Calculated properties

Zr2N2Se [P63/mmc], Si substituting for N, 1 in 16
functional: BLYP
remark: doubtful: it includes the strain energy of another functional's geometry
energy of substitution: 6.3 eV

ordered Cd₀.₂₅Zn₀.₇₅S₀.₅Se₀.₅ [Cm, no. 8], (0 1 0) face, 7.9 Å thin film
functional: DFT (r2SCAN)
ionization potential: 6.1 eV

BaRh₂In, (101̄0) surface slab, ≈12-Å-thick layer with the outermost Rh substituted by Cu, indices in the ordered crystal's lattice basis
functional: DFT (LDA)
calculated E_gap: 0.0 eV

TiPd₉Al₂ [P4/mmm, no. 123], palladium-site platinum (site 3 of 4), site fraction 1/36
functional: hybrid DFT (HSE06)
energy of substitution: -0.1 eV

orthorhombic LuFeO₃ [Pnma, no. 62], (1 0 0) face, 11.0 Å thin film
functional: PBEsol+DMFT
largest paramagnetic-state d-shell local moment at long times: 4.660 μB
maximum short-time (τ = 0) d-shell moment: 4.691 μB

ordered Mg₃PdAl₀.₅Ga₀.₅ [Pmm2, no. 25]
functional: PET-MAD-S 1.6 (machine-learned potential)
ΘD (elastic): 335.5 K

LiThNSe [R3̄m, no. 166], lithium-site lead, site fraction 1/8
functional: DFT (r2SCAN)
a-axis lattice constant: 4.093 Å
lattice constant c: 33.20 Å
mean distance between the dopant and its 7 nearest neighbours: 2.995 Å
lattice volume change on a per-atom basis: 5.015 %

HfNi₂Te₃ [C2/m, no. 12], (0 0 1) face, 14.2 Å thin film
functional: hybrid DFT (HSE06)
work function Φ: 5.0 eV

Ba2MgGa4Al3 [P-4m2], neutral Mg-on-Ba antisite, 30-atom cell
functional: r²SCAN+SOC
D(E) averaged from about 0.4 eV below to about 0.4 eV above EF: 0.311 states/eV per atom

PtSi₄P₄ [P1, no. 1]
functional: SevenNet-l3i5 (machine-learned potential)
polycrystalline shear modulus in the Voigt-Reuss-Hill approximation: 41.78 GPa
Young's modulus E in the Hill approximation: 110.3 GPa
νH: 0.321

WRu2Ir [Cmcm]
functional: SCAN+rVV10
heat of formation: -0.3 eV/atom

Cs₂SbOF₅ [I4mm, no. 107], (1 0 0) face, 12.6 Å thin film
functional: SevenNet-0 (machine-learned potential)
surface energy γ: 0.1 J m⁻²